First-principles data

ωB97X-D3(BJ) predicts that gaseous ZrI2⁺ (doublet, cation of: zirconium diiodide) has a central atom–ligand distance d(Zr–I) of 2.569 Å and an I–Zr–I valence angle of 110 °.

PBE0-D3(BJ) gives gaseous ZrI2 (remark: a ground state's spin is unsure) a r(Zr-I) between the central atom and the ligand of 2.711 Å, a central Zr atomic charge from intrinsic atomic orbitals of 0.70 e and a net atomic charge of the central zirconium atom by Bader partitioning of 1.24 e.